{"formula": "Pd3Hg7", "sg": "Immm", "case": "(100) surface, slab: large", "xc": "DFT-r2SCAN", "r²SCAN ΔE_ads(O) [eV]": 1.93, "ΔE_ads(OOH) at the r²SCAN level [eV]": 4.09, "r2SCAN adsorption energy of O relative to that of OOH [eV]": -2.16}
{"formula": "Co4 Ni16 Os1 Pt19", "sg": "I-4, No. 82", "case": "(121) slab", "xc": "DFT-r2SCAN", "r²SCAN ΔE_ads(O) [eV]": -0.36, "r²SCAN ΔE_ads(N) [eV]": -0.92, "r2SCAN-calculated ΔΔE_ads(N − O) [eV]": -0.56}